Simulation summary

HSE06 run on monoclinic hafnium dioxide (#14), O vacancy paired with Ti on the Hf site, in its lowest form at each charge (remark: not checked against measurements) finished: relaxation volume ΔV_rel of the 0 charge state = -3.5 Å^3
DD-r2SCAN run on C (Fd-3m), Pt on C's site, in its lowest form at each charge finished: relaxation volume in charge state +1 with the Fermi level at the valence band maximum = 13.8 Å^3, relaxation volume for q = +1, EF at the CBM = 14.7 Å^3, ∂E^f/∂ε_biax, (001) plane, tensile ε > 0, q = +1, EF = VBM = -722 meV/%, dE_f/dε for uniaxial stress ∥ [110] (ε > 0 in tension, q = +1, EF = E_VBM, min. over orientations) = -402 meV/%, upper limit over orientations of the formation energy vs. tensile strain slope, uniaxial stress along [110], charge +1, Fermi energy at the valence band edge = -312 meV/%
HSE06 run on beta-gallia (#12), Sn on the Ga site paired with N on the O site, in its lowest form at each charge (remark: the pair may not be bound; not checked against measurements) finished: relaxation volume in charge state +2 with the Fermi level at the valence band maximum = 9.9 Å^3, relaxation volume for q = +2, EF at the CBM = 24.7 Å^3, ∂E^f/∂ε_biax, (001) plane, tensile ε > 0, q = +2, EF = VBM = -313 meV/%, dE_f/dε (uniaxial stress ∥ [100], tensile ε > 0, q = +2, EF = E_VBM) = -130 meV/%
HSE06 run on 4H-carborundum, S on the C site paired with Be on the Si site, in its lowest form at each charge (remark: not checked against measurements) finished: relaxation volume in charge state +1 with the Fermi level at the valence band maximum = 7.2 Å^3, relaxation volume for q = +1, EF at the CBM = 7.5 Å^3, ∂E^f/∂ε_biax, (001) plane, tensile ε > 0, q = +1, EF = VBM = -198 meV/%, dE_f/dε for uniaxial stress ∥ [100] (ε > 0 in tension, q = +1, EF = E_VBM, min. over orientations) = -107 meV/%, upper limit over orientations of the formation energy vs. tensile strain slope, uniaxial stress along [100], charge +1, Fermi energy at the valence band edge = -60 meV/%
DD-r2SCAN run on gallium monoarsenide (GaAs), Mg on the Ga site paired with an As-on-Ga antisite, in its lowest form at each charge finished: relaxation volume in charge state +1 with the Fermi level at the valence band maximum = 11.8 Å^3, relaxation volume for q = +1, EF at the CBM = 30.0 Å^3, minimum dE_f/dε over defect orientations for biaxial tensile strain in the (001) plane, q = +1, EF at the VBM = -68 meV/%, maximum dE_f/dε over defect orientations for biaxial tensile strain in the (001) plane, q = +1, EF at the VBM = -60 meV/%, dE_f/dε for uniaxial stress ∥ [110] (ε > 0 in tension, q = +1, EF = E_VBM, min. over orientations) = -33 meV/%, upper limit over orientations of the formation energy vs. tensile strain slope, uniaxial stress along [110], charge +1, Fermi energy at the valence band edge = -29 meV/%
r²SCAN run on elemental tantalum (Ta) (#229), In–vacancy pair, in the lowest form on its migration path (remark: a rival form or path lies close; the same calculation in PBEsol missed its lab check) finished: Ω_rel = -5.3 Å^3
r²SCAN run on alpha-aluminium oxide, Zr on the Al site paired with N on the O site, in its lowest form at each charge (remark: not checked against measurements) finished: relaxation volume ΔV_rel of the 0 charge state = 12.3 Å^3, biaxial strain coefficient of the formation energy, (001) plane, tensile strain positive, charge state q = 0 = -349 meV/%, strain sensitivity of the defect formation energy under [100] uniaxial tensile stress, signed minimum over orientations (q = 0) = -127 meV/%, rate of change of the formation energy with uniaxial-stress tensile strain along [100], q = 0, highest value over orientations = -117 meV/%
r2SCAN (VASP) run on CdSe (P63mc), Hg on Cd's site at the I2 stacking fault on (0001), charge 0 finished: V_rel (far from the fault) = 1.4 Å^3
HSE06 run on gallium monophosphide (GaP), As on the Ga site, in its lowest form at each charge (remark: not checked against measurements) finished: relaxation volume in charge state +1 with the Fermi level at the valence band maximum = 6.1 Å^3, relaxation volume for q = +1, EF at the CBM = 2.9 Å^3, ∂E^f/∂ε_biax, (001) plane, tensile ε > 0, q = +1, EF = VBM = -38 meV/%, dE_f/dε (uniaxial stress ∥ [110], tensile ε > 0, q = +1, EF = E_VBM) = -19 meV/%
r²SCAN run on dinickel silicide (Ni2Si) (#62), Ni vacancy paired with an O interstitial defect, vacancy on the 4c Ni site whose nearest neighbor is Si at 2.32 Å finished: ΔV_rel, 192-site supercell = 4.5 Å^3, shortest defect–Si distance = 1.71 Å, separation between the O defect and the vacancy center = 1.57 Å, Q_Bader(O), defect atom = -1.62 e
DD-r2SCAN run on magnesium monoxide (MgO), Sc on the Mg site paired with B on the Mg site, in its lowest form at each charge (remark: not checked against measurements) finished: relaxation volume in charge state +1 with the Fermi level at the valence band maximum = 5.6 Å^3, relaxation volume for q = +1, EF at the CBM = 16.0 Å^3
HSE06 run on HfZrO4 (Pc), La on Zr's site next to a vacancy of O, an ordered alloy, in its lowest form at each charge (remark: not checked against measurements) finished: relaxation volume in charge state +1 with the Fermi level at the valence band maximum = 8.4 Å^3, relaxation volume for q = +1, EF at the CBM = 10.2 Å^3, ∂E^f/∂ε_biax, (001) plane, tensile ε > 0, q = +1, EF = VBM = -120 meV/%, dE_f/dε (uniaxial stress ∥ [100], tensile ε > 0, q = +1, EF = E_VBM) = -74 meV/%
DD-r2SCAN run on monoclinic zirconium oxide (#14), O interstitial paired with Nb on the Zr site, in its lowest form at each charge (remark: not checked against measurements) finished: relaxation volume in charge state -1 with the Fermi level at the valence band maximum = -2.6 Å^3, relaxation volume for q = -1, EF at the CBM = -2.9 Å^3, ∂E^f/∂ε_biax, (001) plane, tensile ε > 0, q = -1, EF = VBM = 117 meV/%, dE_f/dε (uniaxial stress ∥ [100], tensile ε > 0, q = -1, EF = E_VBM) = 52 meV/%
RPBE run on Ag (Fm-3m), Mn on Ag's site next to a vacancy of Ag, in the lowest form on its migration path (remark: a rival form or path lies close; the same calculation in PBEsol missed its lab check) finished: Ω_rel = -7.2 Å^3
DD-r2SCAN run on elemental silicon (Si), Bi substitutional paired with an Au substitutional, in its lowest form at each charge (remark: the spin is unsure) finished: relaxation volume in charge state +1 with the Fermi level at the valence band maximum = 18.8 Å^3, relaxation volume for q = +1, EF at the CBM = 16.1 Å^3, minimum dE_f/dε over defect orientations for biaxial tensile strain in the (001) plane, q = +1, EF at the VBM = -194 meV/%, maximum dE_f/dε over defect orientations for biaxial tensile strain in the (001) plane, q = +1, EF at the VBM = -53 meV/%, dE_f/dε for uniaxial stress ∥ [110] (ε > 0 in tension, q = +1, EF = E_VBM, min. over orientations) = -107 meV/%, upper limit over orientations of the formation energy vs. tensile strain slope, uniaxial stress along [110], charge +1, Fermi energy at the valence band edge = 24 meV/%
DD-r2SCAN run on bixbyite yttrium(III) oxide, F on the O site paired with Al on the Y site, in its lowest form at each charge (remark: not checked against measurements) finished: relaxation volume ΔV_rel of the 0 charge state = -10.6 Å^3
HSEsol run on zircon (ZrSiO4), F on the O site paired with Al on the Si site, in its lowest form at each charge (remark: not checked against measurements) finished: relaxation volume in charge state +1 with the Fermi level at the valence band maximum = 4.8 Å^3, relaxation volume for q = +1, EF at the CBM = 8.9 Å^3
HSE06 run on rutile tin(IV) oxide, Au interstitial defect, in the lowest form on its migration path (remark: not checked against measurements) finished: relaxation volume in charge state +3 with the Fermi level at the valence band maximum = 17.5 Å^3, relaxation volume for q = +3, EF at the CBM = 43.9 Å^3
DD-r2SCAN run on germanium (Ge), Mo substitutional, in its lowest form at each charge finished: relaxation volume ΔV_rel of the 0 charge state = 5.1 Å^3, biaxial strain coefficient of the formation energy, (001) plane, tensile strain positive, charge state q = 0 = -31 meV/%, formation energy change per unit tensile strain under [110] uniaxial stress, defect charge 0 = -15 meV/%
HSE06 run on α-quartz germanium oxide, Y on the Ge site paired with P on the Ge site, in its lowest form at each charge (remark: not checked against measurements) finished: relaxation volume ΔV_rel of the 0 charge state = 18.3 Å^3, biaxial strain coefficient of the formation energy, (001) plane, tensile strain positive, charge state q = 0 = -70 meV/%, strain sensitivity of the defect formation energy under [100] uniaxial tensile stress, signed minimum over orientations (q = 0) = -64 meV/%, rate of change of the formation energy with uniaxial-stress tensile strain along [100], q = 0, highest value over orientations = 41 meV/%
RPBE run on rock-salt titanium(IV) carbide (#225), Y on the Ti site (remark: not checked against measurements) finished: Ω_rel = 11.0 Å^3, rate of change of formation energy with (001) in-plane biaxial tensile strain = -248 meV/%, slope of defect formation energy vs. axial tensile strain, uniaxial stress in the [100] direction = -99 meV/%
r²SCAN run on RuO2 (P42/mnm), Ar migration by the interstitial mechanism, at the highest saddle for diffusion along [001], Ar next to 6 O and 6 Ru (remark: run without spin, though r2SCAN would give the crystal moments; rough, from a coarse k-mesh) finished: Ω_rel = 10.8 Å^3
r²SCAN run on β-Si3N4 (P63/m), C on Si's site next to Ti on Si's site, in its lowest form at each charge (remark: not checked against measurements) finished: relaxation volume in charge state +1 with the Fermi level at the valence band maximum = 2.2 Å^3, relaxation volume for q = +1, EF at the CBM = 4.5 Å^3
HSE06 run on gallium mononitride (GaN), Fe on the Ga site paired with F on the N site, in its lowest form at each charge (remark: not checked against measurements) finished: relaxation volume in charge state +2 with the Fermi level at the valence band maximum = 7.5 Å^3, relaxation volume for q = +2, EF at the CBM = 19.7 Å^3, ∂E^f/∂ε_biax, (001) plane, tensile ε > 0, q = +2, EF = VBM = -203 meV/%, dE_f/dε for uniaxial stress ∥ [100] (ε > 0 in tension, q = +2, EF = E_VBM, min. over orientations) = -70 meV/%, upper limit over orientations of the formation energy vs. tensile strain slope, uniaxial stress along [100], charge +2, Fermi energy at the valence band edge = -66 meV/%
r²SCAN run on cobalt disilicide (CoSi2) (#225), added Ar atom, having taken the site of one Co, which it pushed off (remark: probably only metastable against splitting into two defects) finished: ΔV_rel, 192-site supercell = 26.1 Å^3, shortest defect–Si distance = 2.63 Å, Q_Bader(Ar), defect atom = -0.22 e
HSE06 run on cadmium(II) telluride (CdTe), Cd vacancy, in its lowest form at each charge (remark: not checked against measurements) finished: relaxation volume in charge state -2 with the Fermi level at the valence band maximum = -28.7 Å^3, relaxation volume for q = -2, EF at the CBM = -56.2 Å^3, ∂E^f/∂ε_biax, (001) plane, tensile ε > 0, q = -2, EF = VBM = 50 meV/%, dE_f/dε (uniaxial stress ∥ [110], tensile ε > 0, q = -2, EF = E_VBM) = 25 meV/%
DD-r2SCAN run on zinc monoxide (ZnO), S on the O site paired with N on the O site, in its lowest form at each charge (remark: not checked against measurements) finished: relaxation volume ΔV_rel of the 0 charge state = 13.0 Å^3, biaxial strain coefficient of the formation energy, (001) plane, tensile strain positive, charge state q = 0 = -154 meV/%, strain sensitivity of the defect formation energy under [100] uniaxial tensile stress, signed minimum over orientations (q = 0) = -50 meV/%, rate of change of the formation energy with uniaxial-stress tensile strain along [100], q = 0, highest value over orientations = -38 meV/%
DD-r2SCAN run on disilicon dinitride oxide (Si2N2O) (#36), Si vacancy, in its lowest form at each charge (remark: a doubtful state; not checked against measurements) finished: relaxation volume in charge state +1 with the Fermi level at the valence band maximum = -11.5 Å^3, relaxation volume for q = +1, EF at the CBM = -1.3 Å^3
DD-r2SCAN run on aluminium nitride (AlN), Ti on the Al site paired with Si on the Al site, in its lowest form at each charge (remark: not checked against measurements) finished: relaxation volume in charge state +1 with the Fermi level at the valence band maximum = 1.4 Å^3, relaxation volume for q = +1, EF at the CBM = 8.4 Å^3, ∂E^f/∂ε_biax, (001) plane, tensile ε > 0, q = +1, EF = VBM = 18 meV/%, dE_f/dε for uniaxial stress ∥ [100] (ε > 0 in tension, q = +1, EF = E_VBM, min. over orientations) = -12 meV/%, upper limit over orientations of the formation energy vs. tensile strain slope, uniaxial stress along [100], charge +1, Fermi energy at the valence band edge = 23 meV/%
r²SCAN run on Ti2CN (#141), F trapped at a vacancy of N, F next to 6 Ti (remark: rough, from a coarse k-mesh) finished: Ω_rel = 4.4 Å^3
r²SCAN run on indium monophosphide (InP), H interstitial defect paired with Mg on the In site, in its lowest form at each charge finished: relaxation volume ΔV_rel of the 0 charge state = 8.4 Å^3, biaxial strain coefficient of the formation energy, (001) plane, tensile strain positive, charge state q = 0 = -33 meV/%, strain sensitivity of the defect formation energy under [110] uniaxial tensile stress, signed minimum over orientations (q = 0) = -18 meV/%, rate of change of the formation energy with uniaxial-stress tensile strain along [110], q = 0, highest value over orientations = -15 meV/%
r²SCAN run on Al8Mo3 (#12), Al vacancy paired with an O interstitial defect, vacancy on the 4i Al site whose nearest neighbor is Al at 2.65 Å, cell with β = 101° finished: ΔV_rel, 220-site supercell = 1.4 Å^3, shortest defect–Al distance = 1.86 Å, separation between the O defect and the vacancy center = 2.29 Å